At the an optimally tuned hybrid (PBE-based) level, SbB4As3O16 [P-4, tetragonal] shows a tuned share of exact exchange at short range of 30.7 % and a spread of the Wannier function that it's tuned on of 1.67 Å².

At the an optimally tuned hybrid (PBE-based) level, CsPaS3 [Pm-3m] shows a tuned share of exact exchange at short range of 25.6 % and a spread of the Wannier function that it's tuned on of 2.77 Å².

At the an optimally tuned hybrid (PBE-based) level, Cd2Ca6As2S5 [R-3m, rhombohedral] shows a tuned share of exact exchange at short range of 24.4 % and a spread of the Wannier function that it's tuned on of 4.00 Å².

According to an optimally tuned hybrid (PBE-based), CdCaO2 [Fd-3m, cubic] has a tuned share of exact exchange at short range of 22.9 % and a spread of the Wannier function that it's tuned on of 1.56 Å².

According to an optimally tuned hybrid (PBE-based), anorpiment (diarsenic trisulfide) [P-1, triclinic] has a tuned share of exact exchange at short range of 25.0 % and a spread of the Wannier function that it's tuned on of 2.19 Å².

At the an optimally tuned hybrid (PBE-based) level, Sr3MgCdAs2Se2 [R3m] shows a tuned share of exact exchange at short range of 31.0 % and a spread of the Wannier function that it's tuned on of 3.35 Å².

According to an optimally tuned hybrid (PBE-based), Mg4CdTe5 [I-4] has a tuned share of exact exchange at short range of 43.2 % and a spread of the Wannier function that it's tuned on of 2.83 Å².

At the an optimally tuned hybrid (PBE-based) level, Sn6RhAuBi4Y4O28 [P1, triclinic] shows a tuned share of exact exchange at short range of 14.8 % and a spread of the Wannier function that it's tuned on of 1.06 Å².

According to an optimally tuned hybrid (PBE-based), VK2SbSe2S3 [P21/m, monoclinic] has a tuned share of exact exchange at short range of 32.6 % and a spread of the Wannier function that it's tuned on of 2.17 Å².

According to an optimally tuned hybrid (PBE-based), Ba2In2O5 [Ima2] has a tuned share of exact exchange at short range of 22.9 % and a spread of the Wannier function that it's tuned on of 1.53 Å².

According to an optimally tuned hybrid (PBE-based), Bi2La4Te3 [P-3m1, trigonal] has a tuned share of exact exchange at short range of 36.3 % and a spread of the Wannier function that it's tuned on of 3.89 Å².

At the an optimally tuned hybrid (PBE-based) level, defect chalcopyrite Al2HgS4 shows a tuned share of exact exchange at short range of 32.1 % and a spread of the Wannier function that it's tuned on of 1.93 Å².